DFT results

Calculations on HfCl4 adsorbate on OCH3-modified α-cristobalite SiO2(101) (OCH3: 4.9 nm⁻²) (molecular adsorption, coverage 0.61 nm⁻²) with rev-vdW-DF2//r2SCAN+rVV10 (remark: not checked against measurements; distant slab atoms move, so it may depend on the cell's size) yield an adsorption energy (negative if bound) of -0.74 eV.